[DFT (PBEsol)] ThGeO4 (space group I41/a), (001) surface, 5.7 Å film: surface energy per unit area = 1.01 J m⁻²
[DFT (PBE)] trigonal Ge3Si2C (space group P3m1, no. 156), neutral carbon on the silicon site (C(Si)) (site 1 of 2), 24-atom supercell, elemental reference states: defect formation enthalpy ΔH_f = 1.27 eV
[WC] monoclinic ordered Si0.5Ge0.5 (space group Pm, no. 6) (remark: doubtful: it includes the strain energy of another functional's geometry): enthalpy of formation = 0.02 eV/atom
[PBE+D3(BJ)] γ-indium monoselenide, isolated sheet, 2L: VBM depth below vacuum = 5.63 eV
[DFT (PBE)] NaGe3P3 (space group Pmc21), neutral P vacancy (site 3 of 3), 28-atom cell (remark: doubtful: the cell, or its vacuum, may be too small for this result): mean radial shift ⟨Δr⟩ of the defect's first neighbours (negative if inward) = 0.182 angstrom, maximum host-atom displacement = 0.483 angstrom
[SevenNet-l3i5 (machine-learned potential)] orthorhombic zirconium diselenide (space group Pca2_1, no. 29), (100) surface plane, 6.7 Å slab: surface energy per unit area = 0.66 J m⁻²
[DFT (PBEsol)] tetragonal Zn3SiO5 (space group P4/nmm, no. 129) (remark: doubtful: it includes the strain energy of another functional's geometry): enthalpy of formation = -1.82 eV/atom
[PW91] WGe (space group P213): density of electronic states g(E) within roughly 0.4 eV on either side of the Fermi level = 0.601 states/eV per atom
[PBE+D3] α-quartz SiO2 (space group P3121), (0001) surface, 7.4 Å film (remark: doubtful: it includes the strain energy of another functional's geometry): surface energy per unit area = 2.24 J m⁻² [experiment: SiO2 (quartz, P3121): mean surface energy = 0.78 J/m² (powder)]
[rev-vdW-DF2] monoclinic ordered PtS0.5Se1.5 (space group Pm, no. 6), isolated sheet, 2L (remark: doubtful): VBM depth below vacuum = 5.52 eV
[r2SCAN meta-GGA] trigonal Sn2Ge3Si7 (space group P3m1, no. 156), silicon-site phosphorus (P(Si)) (site 6 of 7), with 14.3% phosphorus: density of electronic states g(E) within roughly 0.4 eV on either side of the Fermi level = 0.158 states/eV per atom
[DFT (PBE)] sulvanite-type copper niobium sulfide: electron effective mass = 1.27 m₀
[PBE+D3(BJ)] rhombohedral antimony telluride (space group R-3m, no. 166), isolated sheet, 3L: VBM depth below vacuum = 4.56 eV
[DFT (PBE)] orthorhombic AgCu2Sn (space group Ama2, no. 40), (100) surface plane, 8.9 Å slab: surface energy per unit area = 0.70 J m⁻²
[HSEsol] Mg6CrZnO8 (space group P4/mmm): max. atomic spin moment m_s = 3.129 Bohr magnetons
[DFT (PBE)] rhombohedral ordered InP0.5As0.5 (space group R3m, no. 160), (11-20) surface plane, 8.6 Å slab: computed VBM–CBM gap = 0.99 eV